Simulation summary

We ran HSE06 on r2SCAN geometries on an O atom (neighbours Zn at 1.97 Å (which has 5 O), Zn at 1.99 Å (5 O), Zn at 2.01 Å (5 O), In at 2.17 Å (5 O); 2.9 Å from the defect) at an O vacancy holding one H (charge 0; as H on metal; the missing O was bonded to 1 In, 1 Ga and 2 Zn; nearest metals Ga at 1.6 Å, In at 2.0 Å, Zn at 2.6 Å, Zn at 2.7 Å and Zn at 2.7 Å) in amorphous multicomponent oxide with In, Ga and Zn cations in a mole ratio of 5:1:6 (remark: not checked against measurements; a learned potential made the glass; it may ionize in a larger cell; this form is never the stable one in HSE06) and found that its oxygen-17 isotropic hyperfine coupling (HFC) is -45.9 MHz, its smallest-magnitude principal value of the ¹⁷O hyperfine tensor is -34.3 MHz, its principal ¹⁷O hyperfine coupling constant of intermediate magnitude is -34.3 MHz and its ¹⁷O hyperfine tensor eigenvalue of greatest magnitude is -69.2 MHz.

When an O atom (neighbours Ga at 1.87 Å (which has 4 O), Ga at 1.87 Å (4 O), Ga at 2.27 Å (5 O); 2.55 Å from the defect) at an O vacancy holding one H (charge 0; as H on metal; the missing O was bonded to 3 Ga; nearest metals Ga at 2.1 Å, Ga at 2.3 Å, Ga at 2.5 Å, Ga at 3.2 Å and In at 3.4 Å) in amorphous indium-gallium oxide (1:5 In:Ga) is calculated with LAK on r2SCAN geometries (remark: not checked against measurements; a learned potential made the glass; this form is never the stable one in HSE06), the oxygen-17 isotropic hyperfine coupling (HFC) is -80.0 MHz, the smallest-magnitude principal value of the ¹⁷O hyperfine tensor is -67.0 MHz, the principal ¹⁷O hyperfine coupling constant of intermediate magnitude is -68.0 MHz and the ¹⁷O hyperfine tensor eigenvalue of greatest magnitude is -105 MHz.

We ran LAK on r2SCAN geometries on an O atom (neighbours In at 2.12 Å (which has 5 O), In at 2.13 Å (5 O), In at 2.27 Å (4 O); 4.45 Å from the defect) at an O vacancy holding one H (charge 0; as H on metal; the missing O was bonded to 1 In and 3 Zn; nearest metals Zn at 1.8 Å, Zn at 2.3 Å, Zn at 2.3 Å, In at 3.1 Å and Zn at 3.6 Å) in amorphous In-Ga-Zn oxide (In:Ga:Zn = 2:1:2) (remark: not checked against measurements; a learned potential made the glass; this form is never the stable one in HSE06) and found that its oxygen-17 isotropic hyperfine coupling (HFC) is -66.8 MHz, its smallest-magnitude principal value of the ¹⁷O hyperfine tensor is -54.4 MHz, its principal ¹⁷O hyperfine coupling constant of intermediate magnitude is -54.5 MHz and its ¹⁷O hyperfine tensor eigenvalue of greatest magnitude is -91.4 MHz.

We ran LAK on r2SCAN geometries on an O atom (neighbours Ga at 1.87 Å (which has 4 O), Ga at 1.97 Å (4 O), In at 2.29 Å (5 O), In at 2.54 Å (6 O); 3.96 Å from the defect) at an O vacancy holding one H (charge 0; as H on metal; the missing O was bonded to 3 In and 1 Ga; nearest metals Ga at 1.7 Å, In at 2.2 Å, In at 2.7 Å, In at 2.8 Å and Ga at 3.5 Å) in amorphous indium-gallium oxide (1:1 In:Ga) (remark: not checked against measurements; a learned potential made the glass; this form is never the stable one in HSE06) and found that its oxygen-17 isotropic hyperfine coupling (HFC) is -78.0 MHz, its smallest-magnitude principal value of the ¹⁷O hyperfine tensor is -65.0 MHz, its principal ¹⁷O hyperfine coupling constant of intermediate magnitude is -65.0 MHz and its ¹⁷O hyperfine tensor eigenvalue of greatest magnitude is -103 MHz.